[DD-PBE0 on HSE06 geometries] zinc-blende GaP (#216), Ga-site Zr, charge -1, spin 1, about Td symmetry, nucleus: P with 3 Ga at 2.33 to 2.34 Å and 1 Zr at 2.51 Å, 2.51 Å from the atom with the most spin, mean of 4 alike (remark: a mean over unlike nuclei or directions; the isotropic part lacks core polarization): isotropic ³¹P hyperfine coupling constant = -40.8 MHz, ³¹P anisotropic hyperfine coupling constant b (A∥ = a + 2b) = -0.93 MHz